DFT results

LiVO₃ (Cm) by r2SCAN meta-GGA => speed of sound (shear waves, polycrystal) 2.329 km s⁻¹, Debye temperature from elastic constants 315.7 K
GeSi₅C₆ (Pmm2) by DFT (PBEsol) => speed of sound (shear waves, polycrystal) 6.962 km s⁻¹, Debye temperature from elastic constants 1039 K
Fe2RuGa3 (P4/mmm) by DFT (PBEsol) => speed of sound (shear waves, polycrystal) 3.064 km s⁻¹, Debye temperature from elastic constants 442.0 K
K₂Al₂Po₃Te (Fmm2) by DFT-LDA => speed of sound (shear waves, polycrystal) 1.602 km s⁻¹, Debye temperature from elastic constants 167.2 K